Ti₂HfNbC₄ in P4mm, lattice fixed to that of Ti₂TaNbC₄ by LDA -> calculated E_gap 0.00 eV
BaSrPtGa in R3m by WC -> calculated E_gap 0.00 eV
Fe₃Co₄Ge in P4/mmm, under 2 GPa by r2SCAN+rVV10 -> calculated E_gap 0.00 eV
BaLaZn3In in P3m1 by HSE12 -> calculated E_gap 0.00 eV